Calculated properties

r2SCAN predicts that NaSr2OsO6 (P21/c) has a density of 6.00 g/cm³, an energy above competing phases of -40 meV/atom, a cohesive energy of 5.16 eV/atom and a states at Fermi level of 0.20 per eV per atom.
r2SCAN gives Cs2MoSe4 (I41/a) a density of 2.83 g/cm³, an energy above competing phases of 60 meV/atom and a cohesive energy of 3.44 eV/atom.